Relaxed structures from a DFT study of interstitial H near the interface of SiO2 on GaN(1-100)

They can include metastable forms and reference structures, such as a clean host or a free molecule. Learned potentials proposed many of the starting structures, and made any amorphous part.

A periodic cell (Ga80H5N80O70Si35, charge +1), relaxed in HSE06:
270
Lattice="12.7344 0 0 0 10.3688 0 -0.7418 0.9081 25.2844" pbc="T T T"
N 10.908 4.693 0.421
Ga 10.915 2.714 0.595
N 4.587 4.834 0.637
N 10.863 9.88 0.647
N 1.474 10.027 0.583
Ga 1.418 2.787 0.711
N 7.728 4.623 0.695
N 1.408 4.741 0.681
Ga 10.933 7.936 0.69
Ga 7.741 8.026 0.695
Ga 1.409 8.076 0.698
Ga 4.606 2.875 0.804
Ga 4.568 8.054 0.802
N 4.631 10.007 0.82
Ga 7.739 2.703 0.921
N 7.707 9.994 0.896
Ga 12.522 0.241 1.509
Ga 12.495 5.401 1.495
N 12.521 2.183 1.578
Ga 9.343 5.354 1.558
Ga 2.986 5.466 1.608
N 9.354 7.306 1.615
N 12.564 7.37 1.588
Ga 9.348 0.215 1.725
Ga 3.009 0.284 1.698
N 2.996 2.228 1.689
N 9.41 2.158 1.712
Ga 6.182 5.423 1.66
N 2.93 7.417 1.671
N 6.168 7.369 1.681
Ga 6.159 0.27 1.834
N 6.127 2.208 1.824
Ga 12.518 2.815 3.428
N 2.98 4.806 3.437
N 9.357 4.77 3.418
N 12.513 4.78 3.354
Ga 12.539 8.004 3.448
N 12.538 9.966 3.37
Ga 2.978 2.849 3.515
Ga 9.377 2.816 3.519
N 6.163 4.798 3.492
Ga 2.954 8.022 3.52
Ga 6.167 7.998 3.526
Ga 9.357 7.969 3.471
N 9.359 9.926 3.518
N 2.973 9.977 3.494
Ga 6.16 2.848 3.606
N 6.156 9.947 3.601
Ga 1.363 0.246 4.378
Ga 10.968 0.219 4.385
N 1.366 2.201 4.378
N 7.783 2.183 4.441
N 10.966 2.175 4.405
Ga 1.363 5.422 4.352
Ga 4.559 5.436 4.409
Ga 7.776 5.417 4.397
Ga 10.95 5.412 4.356
N 1.366 7.375 4.411
N 4.55 7.383 4.42
N 7.771 7.362 4.413
N 10.963 7.363 4.383
Ga 4.551 0.244 4.461
Ga 7.776 0.224 4.455
N 4.549 2.198 4.454
Ga 1.369 2.829 6.225
Ga 10.945 2.823 6.24
N 1.37 4.786 6.191
N 4.565 4.79 6.237
N 7.768 4.78 6.229
N 10.943 4.78 6.197
Ga 10.96 8.003 6.24
N 1.374 9.968 6.209
N 10.957 9.956 6.218
Ga 4.56 2.836 6.277
Ga 7.773 2.825 6.272
Ga 1.377 8.013 6.259
Ga 4.553 8.012 6.272
Ga 7.764 8.004 6.261
N 4.551 9.962 6.269
N 7.765 9.956 6.27
N 2.957 2.19 7.143
Ga 2.958 5.426 7.142
N -0.21 2.186 7.151
N 6.169 2.19 7.16
N 9.362 2.186 7.177
Ga 6.171 5.421 7.155
Ga 9.361 5.414 7.157
Ga 12.523 5.42 7.151
N -0.194 7.373 7.198
N 2.959 7.379 7.198
N 6.155 7.372 7.162
N 9.37 7.366 7.152
Ga -0.201 10.599 7.159
Ga 2.954 10.604 7.165
Ga 6.156 10.601 7.164
Ga 9.368 10.598 7.158
Ga -0.221 2.829 8.982
Ga 2.964 2.83 8.97
Ga 6.169 2.834 8.993
Ga 9.346 2.827 9.022
N -0.217 4.786 8.987
N 2.957 4.788 8.968
N 6.173 4.787 8.989
N 9.357 4.778 8.993
Ga 6.147 8.009 9.008
Ga 9.374 8.009 8.988
N -0.201 9.958 8.985
N 2.959 9.964 8.987
N 6.148 9.959 8.979
N 9.357 9.965 8.984
Ga -0.176 8.01 9.059
Ga 2.96 8.019 9.061
N 1.372 2.172 9.857
N 4.569 2.18 9.863
N 7.744 2.205 9.947
N 10.937 2.194 9.935
Ga 1.373 5.449 9.908
Ga 4.561 5.434 9.876
Ga 7.771 5.399 9.935
N 7.768 7.353 9.857
N 10.956 7.361 9.946
Ga 1.382 10.575 9.935
Ga 4.554 10.587 9.907
Ga 7.741 10.617 9.873
Ga 10.949 10.602 9.907
Ga 10.933 5.406 9.95
N 4.554 7.385 9.977
N 1.404 7.394 10.075
Ga 1.376 2.866 11.636
Ga 7.773 8.029 11.644
Ga 4.553 2.841 11.664
N 1.363 4.829 11.714
N 4.561 4.798 11.675
N 10.95 9.947 11.718
N 4.534 9.954 11.723
N 7.723 9.973 11.668
Ga 7.714 2.828 11.812
Ga 10.942 2.843 11.775
N 7.787 4.77 11.792
N 10.907 4.791 11.799
Ga 4.577 8.02 11.847
Ga 10.959 8 11.77
N 1.387 9.927 11.755
Ga 1.413 8.009 12.015
N 2.949 2.224 12.514
N -0.164 2.142 12.609
N 9.339 2.14 12.633
Ga 6.148 5.372 12.648
N 6.251 7.328 12.608
N 9.322 7.417 12.643
Ga 9.327 10.576 12.587
N 6.092 2.136 12.72
Ga -0.213 5.364 12.746
Ga 2.985 5.407 12.655
Ga -0.202 10.542 12.686
Ga 6.136 10.542 12.662
Ga 2.962 10.611 12.713
Ga 9.342 5.436 12.806
N -0.241 7.319 12.901
N 3.103 7.366 13.106
H 9.368 2.411 13.616
Si 0.038 2.758 14.239
Si 2.89 2.858 14.157
O -0.189 4.336 14.245
O 2.878 4.443 14.153
O 5.982 4.403 14.174
Si 9.219 8.175 14.248
O 6.096 9.532 14.181
O 9.166 9.768 14.181
H 2.887 10.273 14.194
Si 5.749 2.835 14.323
Si 6.375 7.964 14.252
O -0.231 9.612 14.259
Si 12.148 8.076 14.504
O 9.448 5.039 14.585
O 1.506 2.295 14.777
O 4.267 2.348 14.811
O 5.211 7.084 14.946
Si 3.635 7.484 14.887
O 7.831 7.6 14.884
O 10.607 7.748 14.93
O 11.653 1.931 15.055
O 6.65 2.159 15.444
O 3.682 8.916 15.693
O 0.166 7.397 15.752
O 2.856 6.453 15.85
Si 9.343 4.72 16.153
O 7.884 4.148 16.511
Si 11.358 2.311 16.59
O 10.367 3.55 16.589
Si 7.252 2.718 16.825
O 8.227 1.492 17.142
O 9.595 5.883 17.247
O 0.013 2.742 17.277
Si 3.881 9.17 17.294
O 10.765 1.05 17.404
Si 0.092 7.591 17.367
Si 2.775 6.423 17.477
O 0.402 9.161 17.597
O 2.783 10.302 17.672
O 1.232 6.588 17.931
O 3.601 7.724 17.984
O 5.261 9.644 18.022
O 6.297 2.972 18.087
Si 9.352 1.109 18.184
O 3.408 5.11 18.168
O 11.47 7.307 18.171
Si 1.426 10 18.495
Si 10.105 6.569 18.603
Si 0.421 2.515 18.817
O 9.024 10.071 18.829
O 0.783 0.971 19.075
O 1.651 3.45 19.127
O 8.93 7.549 19.117
O 9.411 2.286 19.299
O 4.166 2.852 19.428
Si 3.096 4.043 19.351
Si 5.747 2.588 19.541
Si 5.612 9.877 19.609
O 1.816 9.048 19.727
O 11.953 2.953 19.785
Si 8.525 8.926 19.823
O 6.03 1.043 19.864
O 10.432 5.656 19.93
O 6.917 9.001 20.043
Si 10.569 2.447 20.412
O 4.301 9.591 20.55
O 6.419 3.441 20.758
O 3.09 4.71 20.816
Si 2.921 8.789 20.846
O 10.818 0.973 20.995
O 3.316 7.256 20.954
O 8.158 5.398 21.142
O 5.465 5.822 21.245
O 9.378 9.112 21.215
Si 9.751 5.127 21.302
O 10.06 3.547 21.468
Si 6.703 4.819 21.545
Si 3.87 5.891 21.541
O 12.02 9.056 21.701
Si 10.641 9.955 21.768
O 2.041 9.123 22.184
O 10.341 5.782 22.708
Si 0.545 9.396 22.658
O 3.486 5.787 23.123
O 0.323 10.934 23.089
O 6.771 4.739 23.173
O 10.53 10.376 23.324
O 2.638 0.881 23.84
O 8.226 11.048 23.825
O 5.437 11.073 23.886
O 8.307 6.695 24.005
Si 9.899 6.439 24.121
O 5.631 6.846 24.142
H -0.682 8.181 24.112
O 0.299 8.483 24.086
Si 9.757 1.023 24.291
Si 1.121 1.312 24.261
Si 6.927 5.911 24.262
O 10.126 2.578 24.366
O 0.81 2.864 24.382
Si 4.043 6.617 24.378
O 10.599 7.87 24.392
Si 6.87 1.176 24.537
Si 4.042 1.3 24.499
O 4.068 2.891 24.544
O 3.427 8.079 24.534
H 7.038 8.756 24.462
O 6.952 2.748 24.642
H 0.712 5.937 24.988

A periodic cell (Ga80H5N80O70Si35, net moment 1 μB), relaxed in HSE06:
270
Lattice="12.7344 0 0 0 10.3688 0 -0.7418 0.9081 25.2844" pbc="T T T"
N 10.887 4.693 0.434
Ga 10.898 2.719 0.611
N 4.566 4.827 0.647
Ga 1.385 8.036 0.621
N 1.455 10.026 0.62
Ga 1.397 2.785 0.706
N 7.706 4.6 0.716
N 1.388 4.737 0.688
Ga 10.925 7.926 0.67
Ga 7.73 8.008 0.713
N 10.844 9.88 0.663
Ga 4.585 2.869 0.821
Ga 4.543 8.046 0.82
N 4.613 10.001 0.846
N 7.689 9.978 0.922
Ga 7.723 2.687 0.957
Ga 12.512 0.229 1.513
Ga 12.475 5.415 1.486
N 12.503 2.179 1.59
Ga 9.33 5.353 1.559
Ga 2.96 5.47 1.61
N 9.335 7.302 1.642
N 12.542 7.367 1.604
Ga 9.339 0.203 1.737
Ga 2.978 0.272 1.708
N 9.396 2.147 1.74
N 2.974 2.223 1.701
Ga 6.163 5.415 1.667
N 2.911 7.412 1.688
N 6.151 7.359 1.702
N 6.105 2.196 1.849
Ga 6.138 0.258 1.852
Ga 12.502 2.813 3.43
N 2.964 4.801 3.45
N 9.34 4.765 3.432
N 12.497 4.777 3.364
Ga 12.524 7.997 3.439
N 12.52 9.962 3.39
Ga 2.959 2.844 3.519
Ga 9.364 2.812 3.534
N 6.145 4.792 3.508
Ga 2.933 8.014 3.516
Ga 6.15 7.989 3.538
Ga 9.343 7.961 3.48
N 9.344 9.919 3.539
N 2.958 9.972 3.515
Ga 6.142 2.842 3.622
N 6.141 9.939 3.625
Ga 1.345 0.239 4.385
Ga 10.955 0.213 4.394
N 1.349 2.196 4.393
N 10.953 2.171 4.424
Ga 1.344 5.418 4.353
Ga 4.54 5.432 4.415
Ga 7.761 5.412 4.404
Ga 10.938 5.409 4.359
N 1.348 7.37 4.426
N 4.532 7.378 4.438
N 7.755 7.356 4.434
N 10.95 7.359 4.402
Ga 4.532 0.237 4.472
Ga 7.762 0.217 4.466
N 4.529 2.192 4.472
N 7.767 2.177 4.46
Ga 1.355 2.825 6.231
Ga 10.933 2.819 6.249
N 1.356 4.782 6.205
N 7.754 4.775 6.245
N 10.929 4.776 6.212
Ga 10.948 7.998 6.245
N 1.36 9.964 6.226
N 10.943 9.952 6.236
Ga 4.544 2.832 6.287
Ga 7.759 2.821 6.283
N 4.551 4.786 6.252
Ga 1.363 8.007 6.262
Ga 4.538 8.007 6.279
Ga 7.751 7.999 6.27
N 4.537 9.958 6.287
N 7.752 9.951 6.289
Ga 2.943 5.422 7.149
N 2.942 2.186 7.158
N 6.155 2.186 7.176
N 9.349 2.182 7.194
N 12.511 2.181 7.167
Ga 6.157 5.417 7.163
Ga 9.349 5.41 7.165
Ga 12.51 5.416 7.158
N -0.207 7.368 7.214
N 2.944 7.375 7.213
N 6.14 7.367 7.178
N 9.358 7.362 7.168
Ga 2.939 10.599 7.174
Ga 6.143 10.596 7.173
Ga 9.356 10.594 7.168
Ga 12.52 10.594 7.169
Ga -0.231 2.825 8.992
Ga 2.952 2.825 8.98
Ga 6.158 2.829 9.003
Ga 9.336 2.823 9.032
N -0.228 4.782 9.001
N 2.946 4.784 8.982
N 6.163 4.783 9.003
N 9.346 4.773 9.008
Ga 6.135 8.004 9.016
Ga 9.363 8.004 8.998
N -0.213 9.954 9.001
N 2.947 9.959 9.002
N 6.137 9.955 8.995
N 9.346 9.961 9
Ga -0.188 8.005 9.067
Ga 2.948 8.014 9.068
N 1.361 2.167 9.872
N 4.558 2.175 9.876
Ga 1.362 5.444 9.918
Ga 4.55 5.429 9.885
Ga 7.761 5.395 9.946
N 7.757 7.348 9.87
Ga 1.37 10.57 9.946
Ga 4.543 10.582 9.917
Ga 7.73 10.612 9.883
Ga 10.938 10.598 9.918
N 7.733 2.2 9.961
N 10.926 2.189 9.95
Ga 10.922 5.401 9.961
N 4.542 7.379 9.989
N 10.945 7.356 9.961
N 1.392 7.389 10.089
Ga 1.368 2.86 11.648
Ga 4.546 2.834 11.675
N 1.353 4.823 11.727
N 4.554 4.791 11.687
Ga 7.765 8.023 11.653
N 4.524 9.947 11.736
N 10.941 9.943 11.733
N 7.714 9.968 11.68
Ga 7.706 2.822 11.823
Ga 10.934 2.837 11.787
N 7.78 4.765 11.807
N 10.899 4.786 11.813
Ga 10.95 7.994 11.782
N 1.377 9.921 11.768
Ga 4.568 8.013 11.854
Ga 1.403 8.002 12.024
N 2.942 2.216 12.526
N -0.172 2.136 12.623
N 9.331 2.135 12.648
N 6.243 7.321 12.616
Ga 9.318 10.57 12.598
N 6.084 2.128 12.732
Ga 2.977 5.399 12.663
Ga 6.139 5.364 12.66
N 9.313 7.412 12.656
Ga -0.21 10.535 12.7
Ga 6.127 10.534 12.672
Ga 2.953 10.604 12.725
Ga -0.221 5.358 12.758
Ga 9.335 5.431 12.821
N -0.25 7.313 12.916
N 3.095 7.357 13.111
H 9.359 2.405 13.63
Si 2.886 2.849 14.168
O 2.877 4.433 14.161
O 5.979 4.393 14.186
O 6.088 9.522 14.191
O 9.152 9.763 14.193
H 2.877 10.269 14.207
Si 0.032 2.752 14.253
Si 5.747 2.825 14.337
O -0.191 4.33 14.257
Si 6.366 7.954 14.26
Si 9.209 8.171 14.26
O -0.237 9.604 14.273
Si 12.14 8.068 14.52
O 9.454 5.038 14.601
O 1.501 2.288 14.788
O 4.263 2.339 14.823
O 5.205 7.065 14.948
Si 3.629 7.471 14.891
O 7.822 7.592 14.894
O 10.596 7.747 14.943
O 11.646 1.925 15.067
O 6.654 2.148 15.453
O 3.687 8.903 15.69
O 2.843 6.44 15.847
O 0.151 7.381 15.767
Si 9.348 4.715 16.171
O 7.888 4.137 16.513
Si 11.359 2.302 16.607
O 10.375 3.547 16.605
Si 7.257 2.708 16.837
O 8.237 1.491 17.162
O 0.023 2.725 17.28
O 9.593 5.873 17.268
Si 3.89 9.151 17.296
O 10.766 1.041 17.416
Si 0.088 7.579 17.386
Si 2.776 6.406 17.477
O 0.391 9.153 17.597
O 2.786 10.28 17.655
O 1.237 6.579 17.935
O 3.622 7.696 17.969
O 5.274 9.618 18.018
O 6.292 2.969 18.086
Si 9.355 1.086 18.208
O 3.406 5.087 18.156
O 11.474 7.277 18.197
Si 1.435 9.979 18.493
Si 10.107 6.542 18.639
Si 0.429 2.5 18.824
O 9.026 10.032 18.811
O 0.811 0.961 19.069
O 1.642 3.456 19.137
O 8.936 7.523 19.151
O 9.415 2.239 19.342
O 4.149 2.819 19.402
Si 3.097 4.029 19.351
Si 5.732 2.567 19.536
Si 5.622 9.852 19.611
O 1.84 9.003 19.689
O 6.034 1.024 19.843
O 11.951 2.931 19.776
O 10.423 5.61 19.95
Si 8.549 8.912 19.851
O 6.936 8.993 20.056
Si 10.595 2.394 20.442
O 4.307 9.572 20.536
O 6.382 3.418 20.756
O 3.121 4.695 20.811
O 3.321 7.247 20.942
Si 2.914 8.784 20.853
O 10.889 0.914 20.98
O 8.158 5.324 21.17
O 5.476 5.82 21.24
O 9.417 9.107 21.221
Si 9.757 5.081 21.337
O 10.091 3.502 21.494
Si 3.88 5.892 21.542
Si 6.686 4.785 21.558
O 12.05 8.989 21.793
Si 10.706 9.913 21.809
O 2.052 9.161 22.155
H 0.526 5.438 22.388
O 10.331 5.759 22.726
Si 0.575 9.292 22.805
O 3.487 5.785 23.12
O 0.305 10.875 23.136
O 6.7 4.676 23.181
O 10.514 10.417 23.325
O 8.203 11.035 23.849
O 2.62 0.885 23.869
O 5.419 11.064 23.91
O 8.264 6.6 23.973
Si 9.869 6.456 24.123
O 5.625 6.809 24.154
O 0.548 8.433 24.167
Si 9.735 1.025 24.306
Si 1.088 1.282 24.283
Si 6.894 5.846 24.27
O 10.081 2.587 24.386
O 0.781 2.844 24.389
Si 4.034 6.611 24.385
O 10.435 7.911 24.393
Si 4.022 1.293 24.522
O 3.471 8.087 24.54
H 7.03 8.725 24.483
Si 6.851 1.161 24.565
O 4.067 2.885 24.566
O 6.94 2.732 24.679
H 0.677 5.976 25.006

A periodic cell (Ga80H5N80O70Si35, charge -1), relaxed in HSE06:
270
Lattice="12.7344 0 0 0 10.3688 0 -0.7418 0.9081 25.2844" pbc="T T T"
Ga 11.148 2.793 0.393
Ga 1.226 2.843 0.494
N 10.848 4.784 0.465
N 4.572 4.82 0.63
Ga 1.392 8.014 0.627
N 1.47 9.989 0.605
N 7.703 4.607 0.705
N 1.409 4.802 0.714
Ga 10.92 7.924 0.683
Ga 7.732 8.015 0.738
N 10.853 9.866 0.654
Ga 4.554 2.846 0.783
Ga 4.545 8.055 0.832
Ga 7.77 2.677 0.919
N 4.62 10.005 0.862
N 7.704 9.98 0.937
Ga 12.524 0.208 1.512
Ga 12.473 5.425 1.489
N 12.526 2.115 1.645
N 2.928 2.254 1.649
Ga 9.323 5.357 1.566
Ga 2.975 5.466 1.615
N 12.541 7.376 1.613
Ga 2.965 0.318 1.688
Ga 9.37 0.257 1.718
N 9.452 2.183 1.685
Ga 6.161 5.405 1.655
N 9.328 7.312 1.657
N 2.924 7.41 1.695
N 6.148 7.353 1.711
Ga 6.15 0.277 1.846
N 6.117 2.212 1.813
Ga 12.511 2.8 3.42
N 9.338 4.772 3.44
N 12.498 4.773 3.371
Ga 12.528 7.996 3.443
N 12.527 9.948 3.403
Ga 2.948 2.845 3.463
Ga 9.384 2.812 3.477
N 2.973 4.805 3.458
N 6.148 4.798 3.505
Ga 2.937 8.028 3.508
Ga 6.153 7.997 3.534
Ga 9.346 7.979 3.476
N 9.355 9.936 3.529
N 2.959 9.985 3.504
Ga 6.148 2.846 3.587
N 6.147 9.948 3.623
Ga 1.349 5.417 4.342
Ga 1.35 0.248 4.375
Ga 7.773 0.232 4.447
Ga 10.962 0.223 4.383
N 1.361 2.201 4.401
N 4.53 2.203 4.449
N 7.776 2.189 4.441
N 10.954 2.177 4.427
Ga 4.544 5.437 4.406
Ga 7.765 5.418 4.394
Ga 10.938 5.408 4.351
N 1.356 7.37 4.429
N 4.534 7.386 4.44
N 7.758 7.366 4.436
N 10.949 7.36 4.406
Ga 4.533 0.25 4.452
Ga 1.363 2.832 6.219
Ga 10.935 2.826 6.235
N 1.361 4.789 6.208
N 7.757 4.785 6.244
N 10.932 4.783 6.216
Ga 10.951 8.005 6.237
N 1.366 9.97 6.226
N 10.947 9.959 6.236
Ga 4.548 2.839 6.259
Ga 7.765 2.829 6.257
N 4.556 4.794 6.252
Ga 1.368 8.014 6.253
Ga 4.542 8.018 6.269
Ga 7.754 8.01 6.26
N 4.542 9.969 6.279
N 7.758 9.962 6.282
Ga 2.948 5.43 7.14
Ga 12.514 5.423 7.149
N 2.951 2.195 7.155
N 6.159 2.197 7.164
N 9.35 2.192 7.19
N 12.516 2.19 7.164
Ga 6.161 5.425 7.153
Ga 9.352 5.419 7.155
N -0.202 7.376 7.214
N 2.95 7.383 7.214
N 6.144 7.377 7.177
N 9.361 7.372 7.167
Ga -0.209 10.604 7.157
Ga 2.945 10.609 7.162
Ga 6.148 10.608 7.156
Ga 9.36 10.604 7.156
Ga -0.227 2.834 8.98
Ga 2.959 2.836 8.968
Ga 6.162 2.84 8.986
Ga 9.339 2.833 9.019
N -0.224 4.792 9.001
N 2.951 4.795 8.981
N 6.167 4.793 9.001
N 9.35 4.784 9.006
Ga 6.14 8.016 9.006
Ga 9.367 8.015 8.988
N -0.208 9.964 8.998
N 2.953 9.97 8.998
N 6.142 9.967 8.987
N 9.35 9.972 8.997
Ga -0.184 8.015 9.057
Ga 2.953 8.024 9.059
N 1.367 2.178 9.866
N 4.565 2.186 9.872
N 10.93 2.2 9.945
Ga 4.555 5.44 9.876
Ga 7.765 5.406 9.936
Ga 1.367 5.453 9.909
N 7.761 7.359 9.867
Ga 1.376 10.581 9.935
Ga 4.548 10.594 9.906
Ga 7.734 10.624 9.871
Ga 10.943 10.609 9.908
N 7.736 2.212 9.956
Ga 10.926 5.412 9.951
N 4.547 7.39 9.987
N 10.95 7.367 9.958
N 1.397 7.399 10.087
Ga 1.373 2.871 11.638
Ga 7.769 8.036 11.645
Ga 4.552 2.846 11.666
N 1.358 4.834 11.723
N 4.559 4.803 11.683
N 4.53 9.959 11.73
N 7.718 9.98 11.674
N 10.946 9.954 11.728
Ga 7.711 2.834 11.812
Ga 10.938 2.849 11.776
N 7.785 4.777 11.804
N 10.902 4.797 11.81
Ga 4.573 8.024 11.845
Ga 10.954 8.006 11.773
N 1.382 9.932 11.763
Ga 1.407 8.012 12.012
N 2.948 2.228 12.52
N -0.167 2.147 12.616
N 9.335 2.147 12.641
N 6.248 7.333 12.613
Ga 9.322 10.582 12.588
N 6.09 2.14 12.731
Ga 2.982 5.41 12.655
Ga 6.144 5.376 12.653
N 9.317 7.424 12.652
Ga -0.205 10.545 12.691
Ga 6.131 10.546 12.664
Ga 2.958 10.615 12.715
Ga -0.217 5.368 12.751
Ga 9.339 5.442 12.814
N -0.246 7.323 12.911
N 3.101 7.367 13.108
H 9.363 2.416 13.624
Si 0.036 2.761 14.245
Si 2.891 2.86 14.159
O 2.881 4.444 14.155
O 5.982 4.407 14.182
O 6.094 9.536 14.187
O 9.157 9.777 14.186
H 2.884 10.285 14.199
Si 5.751 2.838 14.333
O -0.189 4.339 14.253
Si 6.371 7.967 14.254
Si 9.214 8.184 14.253
O -0.229 9.614 14.267
Si 12.146 8.078 14.512
O 9.459 5.056 14.598
O 1.506 2.3 14.781
O 4.267 2.352 14.819
O 5.212 7.079 14.946
Si 3.635 7.479 14.883
O 7.827 7.607 14.891
O 10.601 7.763 14.938
O 11.652 1.929 15.059
O 6.653 2.166 15.457
O 3.689 8.912 15.68
O 2.852 6.447 15.842
O 0.154 7.387 15.76
Si 9.354 4.726 16.166
O 7.889 4.158 16.508
Si 11.361 2.306 16.599
O 10.371 3.546 16.588
Si 7.265 2.726 16.837
O 8.256 1.517 17.151
O 0.023 2.737 17.268
O 9.614 5.874 17.268
Si 3.894 9.162 17.286
O 10.773 1.046 17.412
Si 0.093 7.587 17.379
Si 2.784 6.413 17.473
O 0.4 9.161 17.583
O 2.791 10.292 17.64
O 1.242 6.585 17.926
O 3.625 7.707 17.957
O 5.277 9.625 18.01
O 6.31 2.978 18.095
Si 9.362 1.097 18.207
O 3.416 5.098 18.157
O 11.482 7.288 18.194
Si 1.442 9.988 18.483
Si 10.116 6.549 18.642
Si 0.434 2.509 18.812
O 9.011 10.041 18.789
O 0.815 0.969 19.052
O 1.654 3.461 19.109
O 8.937 7.533 19.129
O 9.428 2.242 19.346
Si 3.107 4.032 19.348
O 4.16 2.823 19.387
Si 5.741 2.568 19.541
Si 5.619 9.85 19.609
O 1.847 9.013 19.675
O 6.032 1.021 19.836
O 11.96 2.941 19.765
Si 8.55 8.918 19.838
O 10.43 5.631 19.958
O 6.936 8.991 20.044
Si 10.612 2.398 20.447
O 4.304 9.566 20.529
O 6.391 3.406 20.766
O 3.123 4.68 20.813
Si 2.917 8.754 20.837
O 3.35 7.221 20.866
O 10.916 0.909 20.957
O 8.165 5.312 21.157
O 5.48 5.797 21.241
O 9.426 9.117 21.195
Si 9.767 5.095 21.352
O 10.116 3.516 21.489
Si 3.883 5.884 21.536
Si 6.698 4.774 21.571
O 12.048 8.96 21.78
Si 10.721 9.908 21.797
O 2.042 9.056 22.142
O 10.322 5.792 22.73
Si 0.573 9.231 22.807
O 3.463 5.818 23.103
O 0.342 10.817 23.123
O 6.722 4.673 23.188
O 10.524 10.417 23.3
O 8.182 10.935 23.849
O 8.256 6.624 23.95
O 5.432 11.005 23.916
O 2.68 11.1 23.851
Si 9.862 6.497 24.137
O 5.616 6.801 24.117
O 0.54 8.38 24.172
Si 9.705 0.978 24.297
Si 1.165 1.2 24.266
O 9.942 2.542 24.326
O 1.017 2.767 24.332
Si 6.898 5.86 24.27
Si 4.03 6.618 24.383
O 10.414 7.964 24.371
Si 4.04 1.244 24.52
O 4.063 2.836 24.536
O 3.48 8.097 24.547
H 6.997 8.698 24.514
Si 6.856 1.122 24.567
O 6.924 2.695 24.649
H 11.805 4.201 24.71
H 0.668 6.078 25.045
